Computed values

Within r2SCAN, interstitial C in Ca2Pd8As (space group P4/mmm) is found to have a binding energy of an extra carbon atom to the host lattice of 0.03 eV, a volume change on inserting one C atom of 5.3 Å³ and a change in total magnetic moment of the cell on adding one C atom of 0.00 Bohr magnetons. C in an interstitial position (C(i)) in dinickel silicide (Ni2Si) (space group Pnma, #62) was studied in r2SCAN, where its binding energy of an extra carbon atom to the host lattice equals -2.76 eV, its volume change on inserting one C atom equals 8.8 Å³ and its change in total magnetic moment of the cell on adding one C atom equals 0.00 Bohr magnetons.